Calculated properties

compound; case; method; result
gaseous TaI3; -; PBE0-D3(BJ); "shortest bond length from the central Ta to a ligand I atom 2.602 angstrom; r_max(Ta–I) between the central atom and its ligands 2.623 angstrom; q_IAO(Ta) of the central atom 0.68 e; Bader charge of the central Ta atom 1.42 e"
gaseous TaI5⁺; doublet, rearranged, cation of: tantalum pentaiodide; ωB97X-D3(BJ); minimum interatomic separation between Ta and I 2.523 angstrom